Computed values

(001)-oriented Ag2Pd3Pt surface (P21/m), 8.4 Å film; PBEsol; density of states within about 0.2 eV of the Fermi level 1.141 states/eV per atom
(10-10)-oriented AlLa6Sb2 surface (P-62m), 14.7 Å film; rMS-RPBEl; density of states within about 0.2 eV of the Fermi level 1.486 states/eV per atom
Ba3Pd7In2 (C2/m), (100) surface, 14.0 Å film; r2SCAN+SOC; density of states within about 0.2 eV of the Fermi level 0.478 states/eV per atom
(110)-oriented CuIr2Zn surface (P4mm), 3.8 Å film; r²SCAN; density of states within about 0.2 eV of the Fermi level 1.124 states/eV per atom
(110)-oriented CuHfSc surface (I4mm), 11.1 Å film; BLYP; density of states within about 0.2 eV of the Fermi level 1.036 states/eV per atom
(110)-oriented Ag5La4Sr surface (P4/mmm), 5.3 Å film; r²SCAN; density of states within about 0.2 eV of the Fermi level 1.180 states/eV per atom
(110)-oriented C3N2Ti8 surface (C2/m), 5.1 Å film; HSE06; density of states within about 0.2 eV of the Fermi level 0.601 states/eV per atom
(110)-oriented AgAu4Nb surface (P4/mmm), 8.1 Å film; HSE06; density of states within about 0.2 eV of the Fermi level 0.446 states/eV per atom
AuInSc (P-6m2); LDA; density of states within about 0.2 eV of the Fermi level 0.782 states/eV per atom; mean Fermi velocity 4.234 10⁵ m/s
Sc4CoCu3 (P4/mmm), (110) surface, 4.5 Å film; HISS; density of states within about 0.2 eV of the Fermi level 0.416 states/eV per atom; largest spin moment on one atom 1.691 μB
Ti2Ru (Cmcm); r2SCAN+SOC; density of states within about 0.2 eV of the Fermi level 0.729 states/eV per atom
La6GeTe5 (C2/m), (010) surface, 20.2 Å film; HSE03; density of states within about 0.2 eV of the Fermi level 0.491 states/eV per atom
(110)-oriented Fe4MgRh5 surface (P4/mmm), 6.3 Å film; PBEsol; density of states within about 0.2 eV of the Fermi level 0.863 states/eV per atom; spin polarisation near the Fermi level -19.11 %; largest spin moment on one atom 3.235 μB
(110)-oriented AgPdZn2 surface (Fm-3m), 4.3 Å film; PBEsol (remark: doubtful); density of states within about 0.2 eV of the Fermi level 0.306 states/eV per atom
Pd8Au3, (100) film, about 8 Å thick ({510} on the underlying cubic axes); r²SCAN; density of states within about 0.2 eV of the Fermi level 1.338 states/eV per atom
(100)-oriented IrRh3 surface (I4/mmm), 9.5 Å film; HSE06 (remark: doubtful); density of states within about 0.2 eV of the Fermi level 0.853 states/eV per atom
(100)-oriented δ-platinum dibismuthide surface, 11.2 Å film; PBEsol; density of states within about 0.2 eV of the Fermi level 0.410 states/eV per atom
Nb5Cr (Cmmm), (010) surface, 20.0 Å film; r2SCAN+rVV10; density of states within about 0.2 eV of the Fermi level 1.173 states/eV per atom
(110)-oriented Cd2Sr surface (Imma), 4.3 Å film; PBEsol (remark: doubtful); density of states within about 0.2 eV of the Fermi level 0.484 states/eV per atom
YZr2N3 (I4/mmm), (001) surface, 7.0 Å film; r2SCAN+D3(BJ); density of states within about 0.2 eV of the Fermi level 0.224 states/eV per atom
Al2Cr, (001)-oriented film, about 12 Å thick; r²SCAN; density of states within about 0.2 eV of the Fermi level 0.439 states/eV per atom; spin polarisation near the Fermi level 1.85 %; largest spin moment on one atom 3.558 μB
(001)-oriented ordered Ta0.8Nb0.2C surface (I4/m), 8.9 Å film; HSE06 (remark: doubtful); density of states within about 0.2 eV of the Fermi level 0.206 states/eV per atom
Cd2HgO3 (R-3m); OFR2; density of states within about 0.2 eV of the Fermi level 0.117 states/eV per atom
(100)-oriented CoPtW2 surface (I4/mmm), 5.6 Å film; r²SCAN (remark: doubtful); density of states within about 0.2 eV of the Fermi level 1.047 states/eV per atom
Nb6VPd (I4/mmm); SG4; density of states within about 0.2 eV of the Fermi level 0.946 states/eV per atom
(110)-oriented SSb2W surface (C2/m), 15.6 Å film; PBEsol; density of states within about 0.2 eV of the Fermi level 0.297 states/eV per atom
Mg2Pt (I4/mcm); r²SCAN (remark: doubtful); density of states within about 0.2 eV of the Fermi level 0.175 states/eV per atom
La3NTeSe (P21/m), (110) surface, 7.6 Å film; HSE03; density of states within about 0.2 eV of the Fermi level 0.368 states/eV per atom
(110)-oriented Cr4Mo3 surface (I4/mmm), 10.5 Å film; r²SCAN; density of states within about 0.2 eV of the Fermi level 0.761 states/eV per atom
Mo2Ti3Zn, (101)-oriented film, about 9 Å thick ({310} on the underlying cubic axes), with Nb for the outermost Ti; vdW-DF-cx; density of states within about 0.2 eV of the Fermi level 1.075 states/eV per atom
(110)-oriented MnPd4Ti3 surface (P4/mmm), 8.7 Å film; PBEsol; density of states within about 0.2 eV of the Fermi level 0.978 states/eV per atom
(10-10)-oriented Co3FeY2 surface (P63/mmc), 13.2 Å film; PBEsol; density of states within about 0.2 eV of the Fermi level 1.129 states/eV per atom; spin polarisation near the Fermi level -45.05 %; largest spin moment on one atom 2.248 μB